{"compound": "wurtzite-structure AlN with an overall cation-site Y fraction of 8.33% and the dopants placed only in every other basal plane", "system": "σ = 0, Al₄₄Y₄N₄₈ cell, uniform +P → layered hexagonal → −P switching", "method": "r²SCAN+rVV10", "half the switched polarization along c [μC cm⁻²]": 127.5, "mean distance moved by the anions relative to the cations [Å]": 1.168, "effective charge per anion over the polarisation reversal path [e]": -2.97}
{"compound": "diamond cubic silicon", "space_group": "Fd3̄m, no. 227", "system": "Cᵢ–Cᵢ complex, charge -1, C2h symmetry, local vibrational mode: the 4th highest of 5", "method": "DFT-r2SCAN", "¹²C→¹³C isotope shift of the harmonic frequency with both defect C atoms substituted [cm^-1]": -19.5, "Δω_harm (²⁸Si→³⁰Si, one Si at 1.81 Å from defect C) [cm^-1]": -4.5}
{"compound": "thiophene adsorbed on bare Rh(111)", "system": "undissociated, 1.01 molecules/nm²", "method": "r²SCAN+rVV10", "remark": "at best metastable, as a reacted form is lower in r2SCAN+rVV10", "d_min(S_ads-Rh_surf) [Å]": 2.26, "d_min(C_ads-Rh_surf) [Å]": 2.08, "largest change in sulfur-carbon bond length on adsorption [Å]": 0.091, "largest Δr(C–C) upon adsorption [Å]": 0.060}
{"compound": "4H-SiC", "space_group": "P63mc", "system": "interstitial Zr, in the lowest form on its migration path", "method": "DFT-r2SCAN", "remark": "not checked against measurements", "lowest diagonal component of the elastic dipole tensor in its principal axes, for charge state +4 and a Fermi level at the valence band edge (positive if it swells the crystal) [eV]": 19.6, "intermediate principal value of the force dipole tensor (elastic dipole, positive for dilation of the crystal) in the +4 charge state, E_F at the valence band top [eV]": 37.6, "highest principal component of the elastic dipole tensor, P_max (charge state +4, Fermi level at the valence band maximum, positive for expansion of the host) [eV]": 37.6}
{"compound": "aqueous cleavage of the Si-O bond of Si(OSi(OH)3)(OH)2-OSi(OH)3 (a cluster model of SiO2) by HF2⁻", "system": "3 additional explicit H₂O, etchant at 1 mol L⁻¹, associative reaction path", "method": "B3LYP-D4/C-PCM", "remark": "this method missed its lab check", "free energy difference at 25 °C between the two points that fix the ωB97M-V barrier (upper minus lower) [kJ mol⁻¹]": 56.5}
{"compound": "wurtzite GaN with 16.7% In on the cation sublattice", "system": "(0001) film, ε_xx = ε_yy = -3%, single SQS cell (Ga₄₀In₈N₄₈)", "method": "r²SCAN+rVV10", "remark": "not checked against measurements", "k_t^2 [%]": 0.8}
{"compound": "gaseous InCl(PH3)", "system": "name: chloro(phosphine)indium", "method": "ωB97M-V without VV10//ωB97X-D3(BJ)", "dipole moment μ [D]": 3.29}
{"compound": "oxygen vacancy (V_O) in the vicinity of the GeO₂/Ge(001) interface", "system": "0.6 Å into the amorphous GeO2 from interface 1, total charge +1, reaction: among the atoms of Ge-H-Ge, a step that breaks Ge-H and forms Ge-Ge and O-H", "method": "DFT-HSE06", "remark": "one path at one site in one model; a more direct path may be much lower; an end point may not be fully relaxed; may include a change elsewhere in the stack; more than one step, with one saddle converged; not checked against measurements", "barrier for the forward reaction [eV]": 1.37}
{"compound": "bare W(100)", "system": "one impact of a neutral 15 eV He atom, incident along the normal, on a line that passes 1.08 Å from W at the top and 1.44 Å from W 1.5 Å below the top, slab at 0 K, depths below the host's highest atom, negative above it", "method": "r²SCAN molecular dynamics", "remark": "one trajectory, not a mean", "slab KE at t = 87.8 fs [eV]": 0.97}
{"compound": "dimolybdenum nitride (Mo₂N)", "space_group": "I4₁/amd, no. 141", "system": "free-standing (101) nanofilm (thickness 0.37 nm), 6 atomic planes, both surfaces truncated at the Mo plane 0.94 Å above the next Mo/N plane", "method": "DFT-r2SCAN", "remark": "magnetic here, unlike the bulk, perhaps spuriously", "maximum atomic magnetic moment [μ_B]": 0.38, "minimum local magnetic moment (negative if antiparallel to the largest) [μ_B]": 0.00, "summed site magnetic moments Σm_i per 6-atom cell [μ_B]": 1.14}
{"compound": "reaction HfCl₄(g) + SiHCl₃(g) → Hf(SiCl₃)Cl₃(g) + HCl(g)", "method": "CCSD(T)//ωB97X-D3(BJ)", "remark": "not checked against measurements", "heat of reaction ΔH at 298 K [kJ mol⁻¹]": 195.6}
{"compound": "the gas-phase reaction Co(dmap)3 → Co(dmap)2 + dmap", "system": "dmap: 1-dimethylamino-2-propoxo", "method": "a collision-limit estimate on r²SCAN-D4//PBE0-D3(BJ)", "remark": "not checked against measurements; a ground state's spin is unsure", "log₁₀ of the upper-bound high-pressure-limit rate coefficient in s⁻¹ at 200 °C": 3.7, "log₁₀ of the upper-bound high-pressure-limit rate coefficient in s⁻¹ at 300 °C": 6.7, "log₁₀ of the upper-bound high-pressure-limit rate coefficient in s⁻¹ at 400 °C": 8.9}
{"compound": "rutile-phase TiO₂ with 1 substitutional Si on the Ti sublattice per 8-formula-unit supercell", "system": "coherent (110) epilayer on IrO₂, Cm symmetry, axes referred to the ideal rutile cell, a ≤ b, monodomain, constant-strain response at 0 K", "method": "DFT-PBEsol", "remark": "the same calculation in r2SCAN+rVV10 missed its lab check; for one orientation of the dopants; the cell is polar, so this may be a frozen ferroelectric's response; undoped rutile TiO2 comes out much too soft", "minimum principal static relative permittivity": 42.5, "middle eigenvalue of the static dielectric tensor": 57.0, "highest principal value of the static permittivity tensor": 61.5}
{"compound": "amorphous InGaZnO₄ generated with a cooling rate of 270 K/ps", "system": "Ga atom (neighbours O at 1.81, 1.87, 1.89 and 1.90 Å; nearest metal Ga at 2.97 Å; 2.11 Å from the defect) at an O vacancy (charge +2; the missing O was bonded to 2 In and 1 Ga; nearest metals Ga at 2.1 Å, In at 2.4 Å, In at 2.8 Å, Ga at 3.5 Å and In at 3.8 Å)", "method": "DFT-r2SCAN", "remark": "not checked against measurements; a learned potential made the glass; includes a lasting rearrangement of the glass; without the cell's charged background, about 0.2 eV higher per unit of positive charge; with the core hole its sign may differ", "Ga 1s BE shift (initial state only) vs. mean Ga BE of the defect-free film [eV]": 0.60, "initial-state contribution to the Ga 1s binding energy shift, referenced to the same atom with no defect present [eV]": 0.89}
{"compound": "otherwise clean Si0.5Ge0.5(001)-2×1, strained to the lattice of Si (−2.0%)", "system": "reaction BH* → B* + H* (decomposition of an adsorbed fragment; the group's H moves to a surface Ge atom that is bonded to its site) bridging neighbouring atoms of two dimers in one row (Si and Si), 2.36 nm² cell", "method": "RPBE//r²SCAN+rVV10", "remark": "not checked against measurements; one random arrangement of the alloy; the reference surface relaxed to a lower form; the surface rearranged as it relaxed", "reaction energy [eV]": 0.69}
{"compound": "single Ru adatom at a square-microfaceted A step of Ru(0001) whose edge has Ti in every third site", "method": "DFT-PBEsol", "remark": "the adatom is metastable, as it's lower once it enters or rearranges the surface; the added element's arrangement is assumed", "E_step − E_terrace (adatom at the lower step edge) [eV]": -1.259}
{"compound": "CH₃OH* dissociation to CH₂OH* + H* on the TiN(100) surface exposing both N and Ti", "method": "harmonic transition-state theory on optB88-vdW//rev-vdW-DF2", "remark": "the same calculation in rev-vdW-DF2 missed its lab check on barriers", "lg(k_fwd/s⁻¹) at 200 °C": -3.6, "lg(k_fwd/s⁻¹) at 300 °C": -0.9, "lg(k_fwd/s⁻¹) at 400 °C": 1.0, "log10(k_rev/s⁻¹) at 300 °C, per site at unit coverages": 6.2, "log10 of the probability of reaction per surface impingement from the gas at 300 °C": -10.8}
{"compound": "monoclinic hafnia", "space_group": "P2₁/c, no. 14", "system": "point defect Cr_{Hf}, total magnetization (μB): 2 for q = +2, 1 for q = +1", "method": "DFT-r2SCAN", "remark": "the same atoms are lower as another defect; the spin is unsure; one charge would lose its carrier to a band; such values missed their lab check", "effective vibrational energy ħΩ of the charge +2 state along the +2/+1 configuration coordinate [meV]": 22, "E_rel (q = +1, from the q = +2 geometry) [eV]": 0.89, "HR factor, q = +1, starting at the q = +2 geometry": 24, "effective vibrational energy ħΩ of the charge +1 state along the +2/+1 configuration coordinate [meV]": 29, "emission FWHM at 0 K for electron capture in charge state +2 [eV]": 0.48}
{"compound": "e + ZrH₂Cl₂ → Cl + ZrH₂Cl+ + 2e (dissociative ionization, gas phase)", "method": "PBE0-D3(BJ)//ωB97X-D3(BJ)", "remark": "not checked against measurements", "thermochemical threshold at 0 K [eV]": 12.65}
{"compound": "amorphous InGaO_x (In/Ga = 2/1)", "system": "Ga atom (bonded to 4 O; 2.91 Å from the defect) at an O vacancy holding two H (charge 0; as two H on metals; the missing O was bonded to 3 In and 1 Ga; nearest metals Ga at 1.9 Å, In at 2.2 Å, In at 2.3 Å, In at 2.5 Å and In at 3.4 Å)", "method": "DFT-r2SCAN", "remark": "not checked against measurements; a learned potential made the glass; with the core hole its sign may differ", "Ga 1s BE shift (initial state only) vs. mean Ga BE of the defect-free film [eV]": 0.30, "initial-state contribution to the Ga 1s binding energy shift, referenced to the same atom with no defect present [eV]": 0.04}
{"compound": "gas-phase abstraction Al(N(CH3)2)3 + OH → Al(CH3NCH2)(N(CH3)2)2 + H2O", "method": "PW6B95-D3(BJ)//ωB97X-D3(BJ)", "heat of reaction ΔH at 298 K [kJ mol⁻¹]": -114.9}
{"compound": "alpha-cristobalite SiO₂ (101) surface, single silanol coverage 4.9 /nm²", "system": "reaction O-Hf(NEtMe)3* → O-Hf(NEtMe)(NMeCHMe)* + HNEtMe (hydrogen transfer between ligands; following O-H* + Hf(NEtMe)4 → O-Hf(NEtMe)3* + HNEtMe; the grafted Hf is bonded to one O and one OH of the surface), 1.63 nm² slab cell", "method": "r²SCAN+rVV10", "remark": "not checked against measurements; other bonds change too", "reaction energy to the separated products [eV]": 1.92, "ΔE_rxn (adsorbed products, before desorption) [eV]": 0.63, "energy required to desorb the gaseous product [eV]": 1.29}
{"compound": "amorphous Al₂O₃ with 7.2×10¹⁴ OH/cm²", "system": "MoO2Cl2 adsorbed on a full inhibitor layer of butanoic acid (bound by nPrCOOH + OH* → C4H7O2* + H2O; 4.5 per nm²), lateral cell area: 1.11 nm²", "method": "transition-state theory on optB88-vdW//r²SCAN+rVV10", "remark": "not checked against measurements; one patch of a glass that a learned potential made; the slab has a lower form; with estimated vibrations", "decadic logarithm of the molecular desorption rate constant in s⁻¹ at 250 °C": 12.0, "decadic logarithm of the molecular desorption rate constant in s⁻¹ at 400 °C": 13.0}
{"compound": "β-Si₃N₄(0001) with 6.0 surface NH₂ and 6.0 surface NH species per square nanometre", "system": "reaction N-H* + Si(OEt)4 → N-Si(OEt)3* + EtOH (first ligand exchange), 1.50 nm² slab cell", "method": "RPBE//r²SCAN+rVV10", "remark": "not checked against measurements", "adsorption energy before reaction (negative if bound) [eV]": 0.29, "overall reaction energy, from separated reactants to separated products [eV]": 0.62, "overall reaction energy at the best site found, separated reactants to separated products [eV]": 0.68, "pre-desorption reaction energy, from separated reactants to adsorbed products [eV]": 1.21, "energy required to desorb the gaseous product [eV]": -0.59}